First-principles data

## intermetallic RuIn₃ (space group P4₂/mnm, tetragonal), -2.4% [100] uniaxial strain
r2SCAN results
strain energy per atom: 5.045 meV/atom
σ_uniaxial (tensile > 0): -2.939 GPa

## HgCdSTe (space group R3m, rhombohedral), +1% biaxial strain parallel to (0001)
Stillinger-Weber (force field) results
strain energy per atom: 1.652 meV/atom
direction-averaged in-plane stress σ_ip (positive for tension): 0.916 GPa

## anatase TiO₂, shear strain of +1.5% between the [001] and [110] directions
MACE-MPA-0 (machine-learned potential) results
strain energy per atom: 0.440 meV/atom
shear stress: 0.805 GPa

## intermetallic Zr₅Ni₄Al (space group P4/m, tetragonal), uniaxially strained by +1.6% along [110], zero transverse strain
MACE-MPA-0 (machine-learned potential) results
strain energy per atom: 2.240 meV/atom
σ_uniaxial (tensile > 0): 2.548 GPa

## TiMoN (titanium molybdenum nitride) (space group I4₁md, tetragonal), +1% [110] uniaxial strain
PET-OMat-S (machine-learned potential) results
strain energy per atom: 0.692 meV/atom
σ_uniaxial (tensile > 0): 1.843 GPa

## Y₆NiGe₂ (yttrium nickel germanide) (space group P6̄2m, hexagonal), -1% biaxial strain parallel to (101̄0)
PET-OMAD-S (machine-learned potential) results
strain energy per atom: 1.383 meV/atom
direction-averaged in-plane stress σ_ip (positive for tension): -0.930 GPa

## ScTe (scandium telluride) (space group P6₃/mmc, hexagonal), ε_biax = +2% in the (0001) plane, all other strains zero
MACE-MPA-0 (machine-learned potential) results
strain energy per atom: 7.907 meV/atom
direction-averaged in-plane stress σ_ip (positive for tension): 2.371 GPa

## Ga₆NP₅ (space group P3m1, trigonal), -1% biaxial strain parallel to (0001)
PET-OMat-S (machine-learned potential) results
strain energy per atom: 2.247 meV/atom
direction-averaged in-plane stress σ_ip (positive for tension): -1.886 GPa

## BaIrO2 (space group Cmcm), -1% biaxial strain in the (010) plane
PET-OMAD-S (machine-learned potential) results
strain energy per atom: 1.478 meV/atom
direction-averaged in-plane stress σ_ip (positive for tension): -1.478 GPa

## Cs₂InBiI₆ (cesium indium bismuth iodide) (space group Fm3̄m, cubic), ε_biax = +3% in the (111) plane, all other strains zero
LDA results
strain energy per atom: 9.119 meV/atom
direction-averaged in-plane stress σ_ip (positive for tension): 0.950 GPa

## ZnO (zinc oxide) (space group P3m1, trigonal), -2.4% [112̄0] uniaxial strain
rigid-ion Morse (force field) results
strain energy per atom: 2.382 meV/atom
σ_uniaxial (tensile > 0): -2.778 GPa

## ordered Si₂.₅Ge₀.₅C₂ (space group Imm2, orthorhombic), -1% [100] uniaxial strain
PET-MAD-S 1.6 (machine-learned potential) results
strain energy per atom: 1.185 meV/atom
σ_uniaxial (tensile > 0): -3.151 GPa

## Ga₂Al₄N₃P₃ (space group Cm, monoclinic), +2% biaxial strain parallel to (100)
PBEsol results
strain energy per atom: 8.582 meV/atom
direction-averaged in-plane stress σ_ip (positive for tension): 4.559 GPa

## ordered Sn₀.₂Si₀.₈ (space group I4̄m2, tetragonal), +2% biaxial strain parallel to (001)
r2SCAN results
strain energy per atom: 8.227 meV/atom
direction-averaged in-plane stress σ_ip (positive for tension): 2.826 GPa

## Cs₃RbOI₂ (space group Immm, orthorhombic), +1% biaxial strain parallel to (001)
PET-OMat-S (machine-learned potential) results
strain energy per atom: 0.602 meV/atom
direction-averaged in-plane stress σ_ip (positive for tension): 0.199 GPa

## Pb3CdSSe3 (space group P4mm), +0.5% biaxial strain in the (001) plane
vdW-DF2 results
strain energy per atom: 0.405 meV/atom
direction-averaged in-plane stress σ_ip (positive for tension): 0.489 GPa

## Ge2Sb4SeTe7 (space group Pm), +3.38% shear strain between [010] and [001]
rev-vdW-DF2 results
strain energy per atom: 2.446 meV/atom
shear stress: 0.736 GPa

## ZrTi3Ge2 (space group Fmm2), +2.4% uniaxial strain along [100], other dimensions held
SevenNet-0 (machine-learned potential) results
strain energy per atom: 5.330 meV/atom
σ_uniaxial (tensile > 0): 3.863 GPa

## BaCrO4 (space group I41/a), -1.5% uniaxial strain along [100], other dimensions held
r2SCAN results
strain energy per atom: 1.443 meV/atom
σ_uniaxial (tensile > 0): -1.563 GPa

## delafossite AgAlO₂ (space group R3̄m, rhombohedral), -0.8% [11̄00] uniaxial strain
LDA results
strain energy per atom: 0.628 meV/atom
σ_uniaxial (tensile > 0): -2.379 GPa

## Ge-III, ε_biax = +3% in the (100) plane, all other strains zero
Tersoff (force field) results
strain energy per atom: 10.04 meV/atom
direction-averaged in-plane stress σ_ip (positive for tension): 2.466 GPa

## MgHg₃Se₃Te (space group P3m1, trigonal), -3% biaxial strain parallel to (112̄0)
PBEsol results
strain energy per atom: 9.312 meV/atom
direction-averaged in-plane stress σ_ip (positive for tension): -1.533 GPa

## LiHg2InSe2S2 (space group P-4), +1% biaxial strain in the (001) plane
PET-OMAD-S (machine-learned potential) results
strain energy per atom: 0.647 meV/atom
direction-averaged in-plane stress σ_ip (positive for tension): 0.403 GPa

## Sn2SeTe, sheet, +2.4% biaxial strain in its plane
r2SCAN results
strain energy per atom: 7.726 meV/atom
avg. in-plane σ_2D (tension > 0): 1.951 N/m

## monoclinic BaBiO₃ (space group C2/m, monoclinic), +1.5% [001] uniaxial strain
r2SCAN results
strain energy per atom: 1.713 meV/atom
σ_uniaxial (tensile > 0): 2.349 GPa

## Al₂Te₃ (aluminum telluride) (space group I4₁md, tetragonal), +1.2% [110] uniaxial strain
SG4 results
strain energy per atom: 0.172 meV/atom
σ_uniaxial (tensile > 0): 0.149 GPa

## Cd₂Hg₂Te₃S (space group P1, triclinic), -1% [001] uniaxial strain
r2SCAN results
strain energy per atom: 0.260 meV/atom
σ_uniaxial (tensile > 0): -0.228 GPa

## Ru (space group Fm-3m), -0.5% biaxial strain in the (111) plane
EAM (force field) results
strain energy per atom: 1.626 meV/atom
direction-averaged in-plane stress σ_ip (positive for tension): -3.568 GPa

## Nb₇Ge (niobium germanide) (space group I4/mmm, tetragonal), +3% [110] uniaxial strain
PET-OMat-S (machine-learned potential) results
strain energy per atom: 4.329 meV/atom
σ_uniaxial (tensile > 0): 2.555 GPa

## AgZnBi (space group C2/m), +2.4% biaxial strain in the (010) plane
PET-OMat-S (machine-learned potential) results
strain energy per atom: 4.399 meV/atom
direction-averaged in-plane stress σ_ip (positive for tension): 1.202 GPa

## C₆H₁₆B₂Cl₄N₂ (space group P1̄, triclinic), ε_biax = +4.5% in the (001) plane, all other strains zero
r²SCAN+D3(BJ) results
strain energy per atom: 2.645 meV/atom
direction-averaged in-plane stress σ_ip (positive for tension): 0.760 GPa

## Li₂HgGeS₂Se₂ (space group Fmm2, orthorhombic), -1% biaxial strain parallel to (001)
CHGNet 0.3.0 (machine-learned potential) results
strain energy per atom: 0.408 meV/atom
direction-averaged in-plane stress σ_ip (positive for tension): -0.271 GPa